Computed values

Calculations on Co(0001) on a MgWO4(010) substrate with r2SCAN+rVV10 yield a vertical distance across the interface of 2.09 Å.

With r2SCAN+rVV10, we obtain for Ni(111) on a Mg-ended KMgF3(001) substrate a vertical distance across the interface of 2.39 Å.

With r2SCAN+rVV10, we obtain for Cd(0001) on a Sr-ended SrSnO3(010) substrate a vertical distance across the interface of 2.91 Å.

With r2SCAN+rVV10, we obtain for Rh(111) on NiGe(011) (MnP structure) a vertical distance across the interface of 1.82 Å.